Simulation summary

hybrid DFT (HSE06) predicts that cubic LiNbFePb (F-43m) has a density of 10.31 g/cm³, a mean distance to the nearest neighbour of 2.668 Å, a lattice constant a of 6.160 Å and a mean distance from Fe to its 8 nearest neighbours of 2.668 Å. HSE06+D3 predicts that Ge2InGaBi2Se2 (P3m1) (1 + 1 superlattice) has a density of 6.313 g/cm³, a mean distance to the nearest neighbour of 2.586 Å, a lattice constant a of 4.103 Å, a lattice constant c of 16.34 Å, a mean distance from Ga to its 4 nearest neighbours of 2.529 Å and a mean distance from In to its 4 nearest neighbours of 2.647 Å. DFT (r2SCAN) gives In2Au4BiSb (Amm2) (2 + 2 superlattice) a density of 12.48 g/cm³, a mean distance to the nearest neighbour of 2.835 Å, a lattice constant a of 16.80 Å, a lattice constant b of 3.965 Å, a lattice constant c of 10.78 Å and a mean distance from Sb to its 5 nearest neighbours of 2.856 Å. DFT (r2SCAN) gives tetragonal Sr6SnSiO2 (P4/mmm) (1:1 superlattice) a density of 4.433 g/cm³, a mean distance to the nearest neighbour of 2.746 Å, a lattice constant a of 5.091 Å, a lattice constant c of 10.18 Å, a mean distance from Sn to its 12 nearest neighbours of 3.626 Å and a mean distance from Si to its 12 nearest neighbours of 3.574 Å. DFT (r2SCAN) gives HfTiPd6 (P4/mmm) (2 + 2 superlattice) a density of 11.76 g/cm³, a mean distance to the nearest neighbour of 2.764 Å, a lattice constant a of 3.941 Å, a lattice constant c of 15.73 Å, a mean distance from Ti to its 12 nearest neighbours of 2.766 Å and a mean distance from Hf to its 12 nearest neighbours of 2.804 Å. DFT (r2SCAN) gives tetragonal La2AgAuIn6 (P4mm) (1:1 superlattice) a density of 8.258 g/cm³, a mean distance to the nearest neighbour of 2.854 Å, a lattice constant a of 4.615 Å, a mean distance from Au to its 5 nearest neighbours of 2.736 Å and a mean distance from Ag to its 5 nearest neighbours of 2.739 Å. DFT (r2SCAN) gives In4SbAs2P (Pm) (2 + 2 superlattice) a density of 5.380 g/cm³, a mean distance to the nearest neighbour of 2.628 Å, a lattice constant a of 7.548 Å, a lattice constant b of 4.351 Å, a lattice constant c of 14.32 Å and a β of the conventional cell of 90.02 °. hybrid DFT (HSE06) gives trigonal Y2CuAgO4 (P-3m1) (2:2 superlattice) a density of 5.391 g/cm³, a mean distance to the nearest neighbour of 2.026 Å, a lattice constant a of 3.513 Å, a lattice constant c of 23.82 Å, a mean distance from Cu to its 2 nearest neighbours of 1.825 Å and a mean distance from Ag to its 2 nearest neighbours of 2.060 Å. DFT (r2SCAN) predicts that rhombohedral Sc4AuCu2Cd (R-3m) has a density of 6.785 g/cm³, a mean distance to the nearest neighbour of 2.850 Å, a lattice constant a of 4.739 Å, a lattice constant c of 23.27 Å and a mean distance from Cu to its 14 nearest neighbours of 3.102 Å. DFT (r2SCAN) predicts that rhombohedral Ba3Sr3Sn2O2 (R-3m) (1:1 superlattice) has a density of 5.230 g/cm³, a mean distance to the nearest neighbour of 2.860 Å, a lattice constant a of 7.500 Å, a lattice constant c of 18.46 Å and a mean distance from Sr to its 2 nearest neighbours of 2.573 Å. DFT (r2SCAN) gives orthorhombic HfTiCr4 (Pmma) (2:2 superlattice) a density of 8.623 g/cm³, a mean distance to the nearest neighbour of 2.569 Å, a lattice constant a of 4.913 Å, a lattice constant b of 4.905 Å, a lattice constant c of 6.942 Å and a mean distance from Ti to its 16 nearest neighbours of 2.898 Å. DFT (r2SCAN) gives NbNiPt (Pmmn) (2 + 2 superlattice) a density of 13.29 g/cm³, a mean distance to the nearest neighbour of 2.642 Å, a lattice constant a of 3.813 Å, a lattice constant b of 8.258 Å, a lattice constant c of 5.503 Å and a mean distance from Pt to its 12 nearest neighbours of 2.754 Å. DFT (r2SCAN) predicts that BaNiPdGa (P2/m) (1 + 1 superlattice) has a density of 6.888 g/cm³, a mean distance to the nearest neighbour of 2.653 Å, a lattice constant b of 4.312 Å, a lattice constant c of 7.489 Å, a β of the conventional cell of 113.7 ° and a mean distance from Pd to its 6 nearest neighbours of 2.595 Å. DFT (r2SCAN) predicts that hexagonal LuScSe2 (P-6m2) (2:2 superlattice) has a density of 7.332 g/cm³, a mean distance to the nearest neighbour of 2.740 Å, a lattice constant a of 3.863 Å, a lattice constant c of 13.24 Å, a mean distance from Sc to its 6 nearest neighbours of 2.745 Å and a mean distance from Lu to its 6 nearest neighbours of 2.813 Å. DFT (r2SCAN) gives tetragonal MnFePt2Ni4 (P-4m2) (1:1 superlattice) a density of 12.25 g/cm³, a mean distance to the nearest neighbour of 2.577 Å, a lattice constant a of 3.686 Å, a lattice constant c of 7.342 Å, a mean distance from Fe to its 12 nearest neighbours of 2.582 Å and a mean distance from Mn to its 12 nearest neighbours of 2.624 Å. DFT (r2SCAN) predicts that La2PdPtGe4 (Amm2) (1 + 1 superlattice) has a density of 8.536 g/cm³, a mean distance to the nearest neighbour of 2.692 Å, a lattice constant a of 4.418 Å, a lattice constant b of 4.412 Å, a lattice constant c of 17.36 Å and a mean distance from Pt to its 5 nearest neighbours of 2.521 Å.